Simulation summary

## Al(CH3)2 on the (10-11) surface of ruthenium
optB88-vdW//rev-vdW-DF2 results
remark: the same calculation in rev-vdW-DF2 missed its lab check; some starts fell apart, so it may be short-lived
energy of formation from Al(s), CH4(g) and H2(g): -0.87 eV

## intact O2 molecule in the interstitial space of amorphous In–Ga–Zn oxide (In/Ga/Zn = 3/1/1), adjacent to a void, where the charge 0 state is a triplet O2 molecule with no metal bound to either O, Fermi energy at the conduction band edge, relative to gaseous O2
HSE06 hybrid DFT results
remark: a learned potential made the glass; not checked against measurements, and a related check on crystals missed; without dispersion; one site in one model
E_form, charge state 0: 1.09 eV
E_form, charge state -1: 0.42 eV
E_form, charge state -2: 0.30 eV

## Al(C2H5)2Cp adsorbed on Al/Ir-terminated IrAl(110)
r2SCAN+rVV10//rev-vdW-DF2 results
remark: the same calculation in rev-vdW-DF2 missed its lab check
formation energy (against Al(C2H5)2Cp(g)): -3.89 eV
energy of formation from Al(s), CH4(g) and H2(g): 5.78 eV

## adsorbed Ta(CH3)3 species on the N-terminated (10-11) facet of ε-phase TaN
optB88-vdW//rev-vdW-DF2 results
remark: the same calculation in rev-vdW-DF2 missed its lab check
energy of formation from Ta(s), CH4(g) and H2(g): 0.37 eV

## amorphous indium gallium oxide (In:Ga = 1:1 in atomic ratio) with interstitial chlorine, at a site where it rests at charge -1 as a chloride ion, with Cl bonded to Ga at 2.40 Å, Ga at 2.57 Å, In at 2.60 Å, Fermi level at the conduction band minimum, against ½Cl2
DD-PBE0 results
remark: a learned potential made the glass; not checked against measurements; one site in one model
E_form, charge state -1: -0.98 eV

## atomic Ti adsorbed on N/Ti-terminated TiN(100)
rev-vdW-DF2 results
remark: this method missed its lab check
formation energy referenced to solid Ti: 2.10 eV

## CN adsorbed on the (100) facet of RuAl with Al as the terminating layer
rev-vdW-DF2 results
remark: this method missed its lab check
formation energy w.r.t. CH4(g) + NH3(g) + H2(g): 2.04 eV

## H* on Ni(111)
optB88-vdW//rev-vdW-DF2 results
remark: the same calculation in rev-vdW-DF2 missed its lab check
formation energy relative to H2(g): -0.49 eV

## SiH2 adsorbed on the (111) facet of CoSi2 with Si as the terminating layer
RPBE//rev-vdW-DF2 results
remark: the same calculation in rev-vdW-DF2 missed its lab check
formation energy with SiH4(g) and H2(g) as reference states: -0.43 eV

## star-C4 adsorbed on Al-terminated Al3Ti(110), star-C4: three bare carbon atoms around a fourth
r2SCAN+rVV10//rev-vdW-DF2 results
remark: the same calculation in rev-vdW-DF2 missed its lab check
formation energy with CH4(g) and H2(g) as reference states: 8.24 eV

## O_i in a-In-Ga-Zn-O (In:Ga:Zn = 4:1:1), at a site where it rests at charge 0 as a peroxide ion, with O bonded to In at 2.12 Å, Ga at 2.18 Å, and O bonded to Zn at 1.97 Å, In at 2.12 Å, Fermi level at the conduction band minimum, against ½O2
DD-PBE0 results
remark: a learned potential made the glass; not checked against measurements, and a related check on crystals missed; a single hole may be bound too weakly; one site in one model; includes a lasting rearrangement of the glass; a lower form of another sort isn't counted
E_form, charge state -1: -0.11 eV

## H_i near the a-HfO2/a-SiO2 interface, 4.0 Å from interface 2 in a-SiO2, bonded to 1 O for q = +1 and to 1 Si for q = -1, EF at the VBM of a-HfO2, relative to H2 molecules
r2SCAN meta-GGA results
remark: one site in one model; its depth differs with its charge; not checked against measurements
E_form(q = +1): -1.57 eV

## O-vacancy defect near the interface of an amorphous Al2O3 film on amorphous SiO2, 5.4 Å into the amorphous Al2O3 from interface 2, site bonded to 2 Al, EF at the VBM of amorphous Al2O3, vs. O2 molecules
HSE06 hybrid DFT results
remark: one site in one model; a nearby site is lower; a lower state of another sort isn't counted; includes a wider rearrangement of the stack; not converged with the cell's size; a lower structure may be missing; not checked against measurements
E_form(q = +2): -2.85 eV

## interstitial hydrogen close to the interface of SiO2 with the (001) face of silicon (model 2), 5.3 Å into the amorphous SiO2 from interface 1, bonded to 1 O at charge +1, bonded to 1 Si at charge -1, Fermi level at the VBM of Si, against H2 molecules
HISS results
remark: one site in one model; its depth differs with its charge; not checked against measurements
E_form(q = -1): 3.04 eV

## CH adsorbed on Ni/Si-terminated NiSi(010) (axes b < a < c)
optB88-vdW//rev-vdW-DF2 results
remark: the same calculation in rev-vdW-DF2 missed its lab check
formation energy with CH4(g) and H2(g) as reference states: 0.87 eV

## adsorbed SiH2Cl on the silicon-terminated (111) surface of C54-phase TiSi2 already bearing 8.8 bromine adatoms per square nanometer, cell cross-section 1.36 nm^2
RPBE//rev-vdW-DF2 results
remark: the same calculation in rev-vdW-DF2 missed its lab check on clean surfaces; the surface itself rearranges; the layer has a lower arrangement that the search missed; the search may have missed a lower arrangement of the layer; may include a further rebuilding of the surface; the layer is metastable
formation energy w.r.t. SiH4(g) + HCl(g) + H2(g): 0.22 eV
change in E_ads with respect to the pristine surface (positive = less strongly bound): 0.90 eV

## Rh(CH2CHCH)(CO)2 on the (211) surface of rhodium
RPBE//rev-vdW-DF2 results
remark: the same calculation in rev-vdW-DF2 missed its lab check
formation energy w.r.t. Rh(s) + CH4(g) + H2O(g) + H2(g): 5.79 eV

## interstitial F in amorphous Ga-Zn oxide (Ga:Zn = 1:5), at a site where it rests at charge -1 as a fluoride ion, with F bonded to Ga at 1.89 Å, Zn at 2.01 Å, Fermi level at the conduction band minimum, against ½F2
DD-PBE0 results
remark: a learned potential made the glass; not checked against measurements; one site in one model
E_form, charge state -1: -4.10 eV

## interstitial O in amorphous In-Ga-Zn oxide (In:Ga:Zn = 4:2:3), at a site where it rests at charge 0 as a peroxide ion, with O bonded to Zn at 1.91 Å, Zn at 2.05 Å, and O bonded to In at 2.13 Å, In at 2.28 Å, In at 2.52 Å, Fermi level at the conduction band minimum, against ½O2
HSE06 (relaxed in HSE06) results
remark: a learned potential made the glass; not checked against measurements, and a related check on crystals missed; one site in one model
E_form, charge state 0: 0.70 eV
E_form, charge state -1: 1.15 eV
E_form, charge state -2: 0.07 eV

## Al(CH3CH(CH2)CH3)(acac) adsorbed on Al/Ni-terminated NiAl(110), acac: acetylacetonate
rev-vdW-DF2 results
remark: this method missed its lab check
formation energy w.r.t. Al(s) + CH4(g) + H2O(g) + H2(g): 4.57 eV

## hydrogen interstitial near the interface between monoclinic ZrO2(001) and amorphous SiO2, 4.7 Å into the monoclinic ZrO2 from interface 1, bonded to 1 O at charge +1, bonded to 3 Zr at charge -1, Fermi level at the VBM of monoclinic ZrO2, against H2 molecules
r2SCAN meta-GGA results
remark: one site in one model; the H stays a proton, with its electrons on the stack's own atoms; not checked against measurements
E_form(q = 0): 2.15 eV

## Ir(CO)4 on the (111) surface of iridium
r2SCAN+rVV10//rev-vdW-DF2 results
remark: the same calculation in rev-vdW-DF2 missed its lab check; a ligand is bound by another atom than usual; some starts fell apart, so it may be short-lived
formation energy w.r.t. Ir(s) + CH4(g) + H2O(g) + H2(g): 5.53 eV

## N occupying the oxygen site in amorphous 2:3:1 In-Ga-Zn oxide, relative to half a molecule each of N2 and O2, electron chemical potential at the CBM, O site with original nearest neighbours Ga at 1.85, 2.02 Å and In at 2.09 Å
DD-PBE0 results
remark: a learned potential made the glass; not checked against measurements, and a related check on crystals missed; a single hole may be bound too weakly; one site in one model
E_form, charge state 0: 4.59 eV

## interstitial O in amorphous InGaZnO4 (cooled at 270 K/ps), at a site where it rests at charge 0 as a peroxide ion, with O bonded to Zn at 2.00 Å, In at 2.07 Å, Ga at 2.30 Å, and O bonded to Ga at 1.95 Å, In at 2.31 Å, In at 2.56 Å, Fermi level at the conduction band minimum, against ½O2
HISS results
remark: a learned potential made the glass; not checked against measurements, and a related check on crystals missed; a single hole may be bound too weakly; one site in one model
E_form, charge state -1: -0.02 eV

## adsorbed CHNH2 on β-phase Mo2N(001) with a mixed Mo–N termination
RPBE//rev-vdW-DF2 results
remark: the same calculation in rev-vdW-DF2 missed its lab check
formation energy w.r.t. CH4(g) + NH3(g) + H2(g): 1.49 eV

## SiI2CH2CHCH2 adsorbate on PtSi(011) with Si termination, indexed with axes b < a < c
r2SCAN+rVV10//rev-vdW-DF2 results
remark: the same calculation in rev-vdW-DF2 missed its lab check
formation energy relative to CH4(g), SiH4(g), HI(g) and H2(g): -1.16 eV

## an O vacancy near the interface of orthorhombic Hf0.5Zr0.5O2(100) on amorphous SiO2, 1.8 Å into the orthorhombic Hf0.5Zr0.5O2 from interface 1, at a site bonded to 2 Hf + 1 Zr, Fermi level at the VBM of orthorhombic Hf0.5Zr0.5O2, against O2 molecules
r2SCAN meta-GGA results
remark: one site in one model; not checked against measurements
E_form(q = +1): 3.34 eV
E_form(q = 0): 6.66 eV
E_form(q = -1): 11.09 eV
E_form(q = -2): 15.32 eV

## N occupying the oxygen site in amorphous 10:1:1 In-Ga-Zn oxide, threefold O site in the pristine host with Ga at 1.84 Å and In at 2.04 and 2.14 Å, EF = EC, ½N2 and ½O2 as references
HISS results
remark: a learned potential made the glass; not checked against measurements, and a related check on crystals missed; one site in one model
E_form, charge state +1: 5.90 eV
E_form, charge state -1: 3.78 eV

## H_i near the SiO2/Si-strained Si0.75Ge0.25(001) interface, 6.8 Å into the Si0.75Ge0.25 from interface 2, bonded to 1 Ge + 1 Si at charge +1, bonded to 1 Si at charge -1, Fermi level at the VBM of Si0.75Ge0.25, against H2 molecules
r2SCAN meta-GGA results
remark: one site in one model; not checked against measurements
E_form(q = +1): 1.28 eV
E_form(q = 0): 1.76 eV

## H_i near the a-ZrO2/a-Al2O3 interface, 2.8 Å from interface 1 in a-ZrO2, bonded to 1 O for q = +1 and to 2 Zr for q = -1, EF at the VBM of a-ZrO2, relative to H2 molecules
r2SCAN meta-GGA results
remark: one site in one model; its depth differs with its charge; not checked against measurements
E_form(q = +1): -2.65 eV

## CCC adsorbed on the (10-12) facet of TaSi2 with Si as the terminating layer
r2SCAN+rVV10//rev-vdW-DF2 results
remark: the same calculation in rev-vdW-DF2 missed its lab check; the surface itself rearranges
formation energy with CH4(g) and H2(g) as reference states: 4.80 eV

## an O vacancy near the interface of amorphous HfO2 on amorphous InGa3Zn2O8, 4.1 Å into the amorphous InGa3Zn2O8 from interface 1, at a site bonded to 1 Ga + 2 In, Fermi level at the VBM of amorphous InGa3Zn2O8, against O2 molecules
HISS results
remark: one site in one model; not checked against measurements
E_form(q = +1): 0.36 eV
E_form(q = 0): 3.77 eV